{"compound": "freestanding ZrO2 membrane with (001) faces and 6 cation layers, derived from the monoclinic P21/c polymorph", "system": "2 × 1 lateral supercell, no passivation, Sr_Zr ×1 and V_O ×1 per 54 Å² cell, dopants in the outermost cation plane", "method": "one-shot HSE06 on r²SCAN+rVV10 orbitals and geometries", "remark": "not checked against measurements", "ΔE_sol (host + rock-salt SrO → doped host + monoclinic ZrO2) [eV per Sr]": -0.953}